We ran TASK on an As monovacancy near the interface of Al2O3-capped, Ga-terminated GaAs(001) (1.7 Å into the GaAs from interface 1, the upper cation-terminated (001) face of GaAs against Al2O3, site bonded to 4 Ga) (remark: one site in one model; a metastable level in HSE06; the defect moves or rebonds away from this site; includes a wider rearrangement of the stack; not converged with the cell's size; the same calculation in HSE06 missed its lab check) and found that its thermodynamic charge transition level ε(0/-1) referenced to the GaAs valence band maximum is 0.67 eV and its thermodynamic charge transition level ε(-1/-2) referenced to the GaAs valence band maximum is 0.96 eV.